Simulation summary

[r²SCAN + harmonic transition-state theory] SiO2 on Si(001) (model 3), Si dangling bond (backed by three Si, a centre of the Pb family) near the interface, 0.9 Å into the Si from interface 1, total charge 0, reaction: Si-H + HCl → Si-Cl + H2 (remark: one path at one site in one model; only H's modes are counted; no tunnelling; not checked against measurements): factor by which the forward reaction is faster with hydrogen than with deuterium at 125 °C = 2.1, factor by which the forward reaction is faster with hydrogen than with deuterium at 400 °C = 1.8, ratio of reverse rate constants for H and D, k_r(H)/k_r(D), at 125 °C = 2.1, ratio of reverse rate constants for H and D, k_r(H)/k_r(D), at 400 °C = 2.0
[DFT (PBEsol)] α-cristobalite SiO₂(101) slab bearing 4.9 single silanols (≡Si-OH) per square nanometer of surface, band of the rock of CH3 bonded to N (mixed with the antisymmetric N-C stretch of CH3 bonded to N; bend of OH bonded to Si; the 3rd highest in wavenumber of 3 such; one mode per cell) at the reacting site before the step O-Mo(NMe2)3* → O-MoH(NMe2)2* + MeN=CH2 (earlier: Mo(NMe2)4 binds at O-H and loses NMe2 as HNMe2), in-plane cell area of 1.6 nm² (remark: such values missed their lab check in r2SCAN+rVV10): wave number (harmonic) = 987 1/cm
[TASK on r²SCAN geometries] zinc-blende SiC (3C, F-43m) with 6.25% Zn substitution on the Si sublattice (3.0×10²¹ dopants/cm³), neutral dopants in a periodic supercell, undoped r2SCAN lattice parameters, without SOC (remark: not checked against measurements; its carriers are neither clearly free nor bound): net magnetisation per impurity atom = 0.77 Bohr magnetons, Zn local moment = 0.07 Bohr magnetons, magnetic moment μ_NN on the neighbors of Zn = 0.29 Bohr magnetons
[r2SCAN meta-GGA] antipolar orthorhombic Pbca Hf₀.₅Zr₀.₅O₂ with an uncompensated oxygen-vacancy concentration of 3.12% of O sites, ε_xx = ε_yy = -2% referred to the polar phase's (001) plane, this phase's own lowest-energy orientation, one SQS realization, Hf₁₆Zr₁₆O₆₂ (remark: not checked against measurements): energy referenced to the polar Pca21 film = -41.4 meV per formula unit
[PBEsol on HSE06 geometries] ferroelectric orthorhombic hafnia, Ta incorporated on the Hf sublattice adjacent to Mg incorporated on the Hf sublattice (Ta_{Hf}–Mg_{Hf}), charge -2, spin 1/2, about C1 symmetry, nucleus: O with 2 Hf at 2.04 to 2.11 Å and 1 Ta at 2.13 Å, 2.13 Å from the atom with the most spin (remark: the electron may be partly the host's own): ¹⁷O isotropic hyperfine coupling constant = -3.06 MHz, A_dip(¹⁷O) (A∥ = A_iso + 2A_dip) = -3.31 MHz, ¹⁷O quadrupole coupling constant = 2.06 MHz, Voronoi spin population of the atom = 0.043 electrons
[HSE06 on r²SCAN+rVV10 geometries] Sc in place of Zn at the 180° domain wall on (21-30) in wurtzite ZnO, an IDB* with a kink every 2½ cells, whose step moves those kinks, charge +1, one defect per 89 Å² of wall (remark: not checked against measurements; uncorrected for its images' field, which can attract the wall): binding energy of the defect to the domain wall, positive for attraction = 0.058 eV, magnitude of the defect energy difference between the two domains = 0.001 eV
[RPBE] lone F ad-atom directly on RuAl(110), with no layer in between (remark: the same calculation in r2SCAN+rVV10 missed its lab check on barriers): adatom migration barrier for hopping in the most favorable direction = 0.020 eV, second-lowest directional hopping barrier for surface diffusion = 0.576 eV
[r2SCAN meta-GGA] amorphous gallium zinc oxide with an atomic Ga:Zn ratio of 1:1, O atom (bonded to 1 Ga and 3 Zn; 3.17 Å from the defect) at an O vacancy (charge 0; the missing O was bonded to 1 Ga and 2 Zn; nearest metals Ga at 1.4 Å, Zn at 1.5 Å, Zn at 1.8 Å, Ga at 3.3 Å and Ga at 3.4 Å) (remark: such values missed their lab check; a learned potential made the glass): C_Q (e²qQ/h) of ¹⁷O = -2.27 MHz, η (EFG) = 0.50
[r²SCAN ΔSCF on r²SCAN+rVV10 geometries] amorphous Ta₂O₅ with 4.7 OH groups/nm², Cl atom (in Cl3Ti; bonded to Ti; accepting an H bond from O; one of 3 alike) of the adsorbed product of the step O-H* + TiCl4 → O-TiCl3* + HCl, areal coverage of 0.79 per square nanometer (remark: its lab check passed, but had no case like this; one small patch, and a learned potential made the glass; the surface is metastable, as it has a lower form; the product may have lower forms): BE(Cl 2p3/2) relative to E_vac of the surface prior to adsorption (single-line experimental calibration) = 203.16 eV
[G0W0@ωB97X-D3(BJ)//ωB97X-D3(BJ)] gaseous RuF(CO)3, name: tricarbonylfluororuthenium (remark: not checked against measurements): BE of occupied level 7 (levels counted from the highest, degeneracies grouped) = 15.2 eV, BE of occupied level 8 (levels counted from the highest, degeneracies grouped) = 16.2 eV, BE of occupied level 9 (levels counted from the highest, degeneracies grouped) = 16.2 eV, BE of occupied level 10 (levels counted from the highest, degeneracies grouped) = 17.1 eV, BE of occupied level 11 (levels counted from the highest, degeneracies grouped) = 19.3 eV, BE of occupied level 12 (levels counted from the highest, degeneracies grouped) = 19.9 eV
[HSE06 on r²SCAN geometries] amorphous Ga-Zn oxide (Ga:Zn = 5:1), O atom (bonded to 2 Ga and 1 Zn; 2.74 Å from the defect) at interstitial H (charge +1; as a hydroxyl; nearest metals Ga at 2.4 Å, Ga at 2.4 Å, Ga at 2.4 Å, Ga at 2.5 Å and Ga at 2.9 Å) (remark: such values missed their lab check; a learned potential made the glass): C_Q (e²qQ/h) of ¹⁷O = 3.86 MHz
[r2SCAN meta-GGA] niobium nitride (NbN) (P6̄m2, #187), vacancy-mediated migration of Ca, occupying the Nb lattice site, associated with a missing Nb atom (remark: not checked against measurements; a structure wasn't relaxed in its final electronic state): solute–vacancy binding energy (positive = attractive) = 0.77 eV
[CCSD(T)//ωB97X-D3(BJ)] the gas-phase dissociative ionization e⁻ + ScPhCl2 → ScCl2 + Ph⁺ + 2 e⁻ (remark: not checked against measurements): E_th (thermochemical, 0 K) = 12.13 eV
[r²SCAN ΔSCF] amorphous phase of In-Ga-Zn-O with 2:1:3 cation stoichiometry, O atom (of a hydroxyl; neighbours Zn at 1.95 Å (which has 4 O), Zn at 2.03 Å (5 O), In at 2.40 Å (5 O); H at 0.970 Å; 0.97 Å from the defect) at interstitial H (charge -1; as a hydroxyl; nearest metals Zn at 2.5 Å, Zn at 2.5 Å, In at 2.7 Å, Ga at 2.7 Å and Zn at 3.2 Å) (remark: a learned potential made the glass; it may ionize in a larger cell; metals trap two of the electrons, and in HSE06 such forms are almost never as stable as charge +1; without the cell's charged background, about 0.2 eV higher per unit of positive charge): O 1s XPS binding energy shift vs. the mean over O atoms in the defect-free film = 1.91 eV
[rev-vdW-DF2] reaction tmeda* → CH3N(CH2)CH2CH2N(CH3)CH3* + H* on Al-terminated Ni2Al3(10-11), tmeda: tetramethylethylenediamine (remark: not checked against measurements): reaction energy relative to isolated adsorbed species, without coadsorbate interactions = -0.51 eV
[CCSD(T)//ωB97X-D3(BJ)] gas-phase dissociative ionization e⁻ + IrCp(CO) → IrCp⁺ + CO + 2 e⁻ (remark: not checked against measurements; a ground state's spin is unsure): E_th (thermochemical, 0 K) = 9.29 eV
[r²SCAN+rVV10] GaN(0001), with NH2 on three in four of the top Ga atoms and NH3 on the rest, after adsorbing 3.8 HCl per nm², 1.05 nm² cell (remark: a rebuilt layer, which a real surface needn't reach; the polar slab has an unscreened field): mean q_Bader(N) before modification, lifted surface N bonded to 1 added H atoms = -1.30 e, post-modification mean Bader charge, lifted surface N bonded to 1 added H = -1.21 e
[r²SCAN+rVV10] clean (111) surface of copper, band of the antisymmetric deformation of CH3 bonded to Si (mixed with the antisymmetric deformation of CH3 bonded to N; umbrella of CH3 bonded to N; 7 modes per cell) at the reacting site after the step SiMe3(NMe2) → SiMe3* + NMe2*, in-plane cell area of 0.9 nm² (remark: the product may have lower forms): participation of the named motion in the band = 75 %
[DD-RSH-CAM] luzonite Ga₃AlAs₄ (P4̄3m, #215), Sn incorporated on the Al sublattice (Sn_{Al}), ordered alloy (remark: this method missed its lab check): most positive stable charge state = 1 e, q_min (lowest stable charge state) = 0.00 e
[r²SCAN+rVV10] SnO₂ in non-crystalline form, reaction Sn-O + CH3OH → Sn-OCH3 + H-O of one molecule with one Sn-O bond, one bond chosen as representative, 2.11 Å long, coordination 6 O at the attacked Sn and 3 Sn at the leaving O, angles to the bond at that O 104° and 104° (remark: this method missed its lab check on reaction energies; a learned potential made the glass; other bonds change too; the search is unsure in glasses with a metal; the molecule falls apart with no barrier; includes a lasting rearrangement of the glass): ΔG of reaction at 25 °C, 1 bar per gas = 4.14 eV, ΔG of reaction at 400 °C, 1 bar per gas = 4.91 eV, ΔG of reaction at 900 °C, 1 bar per gas = 5.88 eV
[r²SCAN molecular dynamics] IGZO (InGaZnO₄), lattice O atom given an initial recoil energy, layered, Ga/Zn-ordered structure, axes b < a < c, bonded to 3 In and 1 Zn, 182-atom cell at 0 K, kicked along [-0.12 -1 0.98], 48° from pointing at a bonded neighbour, on a line that passes 0.6 Å from the Ga atom 4.5 Å ahead, one trajectory after a recoil of 15.7 eV: final number of gallium vacancies (V_Ga) = 0.00, final number of indium vacancies (V_In) = 0.00, final number of oxygen vacancies (V_O) = 1, final number of zinc vacancies (V_Zn) = 0.00, number of displaced atoms remaining (interstitial, off-site or antisite) = 1, number of same-species replacements = 0.00
[harmonic transition-state theory on optB88-vdW//rev-vdW-DF2] reaction Al(CH₃)₂Cl* + NiCl₂* → Al(CH₃)₂Cl₂* + NiCl* on the Al/Ni-terminated NiAl(110) surface (remark: the same calculation in rev-vdW-DF2 missed its lab check on barriers; further bonds break past the saddle): log10 of the forward rate constant in s⁻¹ at 200 °C, per site at unit coverages = 10.3, log10 of the forward rate constant in s⁻¹ at 300 °C, per site at unit coverages = 10.7, log10 of the forward rate constant in s⁻¹ at 400 °C, per site at unit coverages = 10.9, log10 k_b (s⁻¹ per site, unit coverages) at 300 °C = 11.3
[harmonic transition-state theory on rev-vdW-DF2] SiH₃N(CH₃)₂* → SiH₂N(CH₃)₂* + H* on Mo₃Si(110), Si-terminated, 3.7 N(CH₃)₂ nm⁻² precoverage, in-plane cell area 1.35 nm² (remark: this method missed its lab check on clean surfaces' barriers; the layer rearranges into a higher form than its reference, and a lower one may exist; the search may have missed a lower arrangement of the layer; any barrier to entering the layer is left out; may be too fast, as any rise to the separated fragments isn't counted): decadic logarithm of the reactive sticking coefficient at 300 °C in the absence of blocking by the layer = 0.0
[HSE06 hybrid DFT] indium phosphide (InP), antisite P on the In sublattice adjacent to Mg incorporated on the In sublattice (P_{In}–Mg_{In}), energetically preferred configuration in each charge state (remark: a charge isn't stable at this strain): shift of the defect formation energy on +1.5% hydrostatic volume change, q = -1, Fermi level pinned at the valence band maximum = 90 meV, change in defect formation energy at +2% biaxial strain in the (001) plane, most favorable orientation, charge state -1, Fermi level at the VBM = -39 meV
[RPBE//r²SCAN+rVV10] fluorinated bixbyite In₂O₃(111), with 10.1 F per nm², etch step *InF4 + HCl(g) → *InF4-Cl + H (on 1 F) (HCl splitting its H-Cl bond), simulation cell of 1.78 nm² (remark: not checked against measurements; the surface has many forms, and lower ones may exist): adsorption energy E_ads before reaction (negative = exothermic) = -0.01 eV
[DD-r²SCAN] monoclinic ZrO2 (P21/c), Cu on Zr's site, net spin 2 μB at charge +1 and 1 μB at charge 0 (remark: the same atoms are lower as another defect; such values missed their lab check): photon energy of vertical emission on electron capture at charge +1, if radiative = 4.00 eV
[RPBE on r²SCAN+rVV10 geometries] wurtzite Al₀.₆₇Sc₀.₃₃N(0001) thin-film capacitor with its top and bottom Mo(110) electrodes shorted together, 8 cation planes thick, ordered alloy with zigzag chains of the rarer cation, bcc Mo strained to fit the film, abrupt single-domain model, polarized from bottom to top, with one N vacancy in the layer of cation plane 4 from the bottom, one per 83 Å², neutral cell (remark: not checked against measurements): uncorrected energy cost of creating a vacancy, taking N₂ at 0 K as the reference state = 3.66 eV
[HSE06 on r²SCAN+rVV10 geometries] polar Pca2₁ ZrO₂ containing Lu on 6.25% of cation sites together with compensating O-site vacancies on 1.56% of O sites, ε = -2% (biaxial), (001) film, Zr₃₀Lu₂O₆₃ SQS supercell, uniform P reversal, oxygen moving across the cation planes via a Pbcm structure: computed band gap (at the transition state) = 4.4 eV
[a mean-field microkinetic model on rev-vdW-DF2 (worse than guessing on published processes)] thermal-mode ALD of CoSi₂, step 1 Co(CH₂CHCH₂)(CO)₃, step 2 Si₂Cl₆, step 3 H₂, on the Si-terminated CoSi₂(111) growth surface, doses: 10 Pa for 2 s then 100 Pa for 10 s then 100 Pa for 10 s, with 5 s purges (remark: this model missed its lab check; growth from the precursor alone may be false; the model has no sink for the precursor's carbon, so any that stays limits growth; unlimited, CVD-like growth from an endless supply of gas, off the film's composition, with solid C favoured): net growth per cycle (GPC) of Co at 300 °C = 1.7 atoms/nm², net growth per cycle (GPC) of Co at 400 °C = 15 atoms/nm²
[HSE06 hybrid DFT] 3C-SiC (F-43m), Al on Si's site next to B on Si's site, 3C polytype, charge -1, spin 1/2, about Cs symmetry, nucleus: C with 3 Si at 1.85 to 1.87 Å and 1 Al at 1.98 Å, 3.39 Å from the atom with the most spin: isotropic HFCC for ¹³C = 4.61 MHz, axial component b of the carbon-13 hyperfine tensor (A∥ = a + 2b) = 3.53 MHz, Voronoi spin population of the atom = 0.031 electrons, PAW-sphere s spin population of the atom = 0.001 electrons, local p-channel spin population (PAW-sphere projection) = 0.018 electrons
[HSE06 hybrid DFT] amorphous indium magnesium zinc oxide (In:Mg:Zn = 3:1:2 in atomic ratio) with interstitial hydrogen (remark: a learned potential made the glass; not checked against measurements; the RPA puts such levels lower in energy): standard deviation over sites of the (+1/-1) transition level (only hydride configurations counted for charge -1) = 0.25 eV
[ωB97M-V/SMD//B3LYP-D4] aqueous etch step in which H2O cleaves the Si-Si bond of Si(OH)₃-Si(SiH₃)(GeH₃)₂ (cluster model of SiGe), microsolvated by 3 additional waters, in pure water, associative channel (remark: this method missed its lab check): gas-phase electronic contribution to the activation free energy at 25 °C = 17.3 kJ mol⁻¹, implicit solvation contribution to the free energy barrier at 25 °C = 4.7 kJ mol⁻¹, ΔZPE term of the free-energy barrier ΔG‡ at 25 °C = 11.6 kJ mol⁻¹, thermal contribution to the activation enthalpy (excluding zero-point energy) at 25 °C = -5.6 kJ mol⁻¹, −TΔS contribution to ΔG‡ at 25 °C = 55.9 kJ mol⁻¹